Calculated properties

NbPd2Al3 (P4/mmm), (101) facet, 8.5 Å film / HSE06 / electron work function: 4.37 eV
WReSSe3 (Pmn21), sheet, 1 layer / TM (remark: doubtful: the cells may differ in a second way, such as a distortion that only some of them made, so their differences needn't come from the stated change) / electron work function: 4.29 eV
Ta2AgAl3 (P63/mmc), (10-10) surface, 4.5 Å film / r2SCAN / electron work function: 4.40 eV
TaW2Mo (Immm), (010) surface, 4.5 Å film / r2SCAN+SOC / electron work function: 4.59 eV
LuPb2 (I4/mmm), (100) facet, 5.8 Å film / r2SCAN / electron work function: 3.14 eV
TiV2Ru (F-43m), (110) facet, 6.4 Å film / mTASK / electron work function: 4.05 eV
Ti5PtZn2 (I4/mmm), (100) facet, 7.6 Å film / PBEsol / electron work function: 4.06 eV
IrPt2, (10-10)-oriented film, about 12 Å thick ({211} on the underlying cubic axes), with Pd for the outermost Pt / LDA / electron work function: 5.29 eV
HfPdNi (I4mm), (110) surface, 9.3 Å film / HSE06 / electron work function: 4.11 eV
MgLaCuZn (F-43m), (110) facet, 12.2 Å film / MS-PBEl / electron work function: 2.81 eV
Fe, (0001)-oriented film, about 8 Å thick, with In for the outermost Fe / AM05 / electron work function: 2.60 eV
Pd3Sn (I4/mmm), (100) facet, 8.1 Å film / PBEsol / electron work function: 4.70 eV
Pd2AgSn (Fm-3m), (110) surface, 4.5 Å film / PBEsol / electron work function: 4.57 eV
TiPt8, (100)-oriented film, about 8 Å thick / HSE06 / electron work function: 5.31 eV
Ti5CN4 (I4/mmm), (110) facet, 8.4 Å film / r2SCAN+rVV10 / electron work function: 3.00 eV
CrRh8 (I4/mmm), (110) facet, 11.3 Å film / rev-vdW-DF2 / electron work function: 5.19 eV
Pd2AgSb (Fm-3m), (110) surface, 6.8 Å film / r2SCAN+SOC / electron work function: 4.68 eV
ScHfCoZn (P4mm), (110) facet, 4.5 Å film / r2SCAN / electron work function: 3.88 eV
Mn2Rh3Sb (P-3m1), (10-10) facet, 7.5 Å film / PBEsol / electron work function: 4.25 eV
Sr6MgAg, (100)-oriented film, about 9 Å thick ({110} on the underlying tetragonal axes) / BEEF-vdW / electron work function: 2.82 eV
MgSc5Ni4 (P4/mmm), (110) surface, 6.7 Å film / HSE06 / electron work function: 3.49 eV
MgPtIn4 (I4/mcm), (100) facet, 6.9 Å film / PBEsol / electron work function: 4.01 eV
Au6Cu5In, (001) film, about 13 Å thick ({110} on the underlying cubic axes), with Ni for the outermost Au / WC / electron work function: 4.60 eV
Mo3Al8 (C2/m), (100) surface, 9.0 Å film / r2SCAN+SOC / electron work function: 4.10 eV